Calculations on orthorhombic NbNiPt in Pmmm (m/n superlattice, m = 1, n = 1) with DFT (r2SCAN) yield a mean nearest-neighbour (NN) distance of nickel for a coordination number of 12 of 2.713 angstrom.